Simulation summary

We ran transition-state theory on RPBE with PBEsol's prefactor on a single Co adatom on two layers of pseudomorphic Co on Cu(100) (remark: not checked against measurements; the added element's arrangement is assumed) and found that its hopping rate per path in the easiest direction at 25 °C is 3.2 s⁻¹, its hopping rate per path in the easiest direction at 100 °C is 840 s⁻¹, its hopping rate per path in the easiest direction at 250 °C is 490000 s⁻¹ and its hopping rate per path in the easiest direction at 400 °C is 1.7e+07 s⁻¹.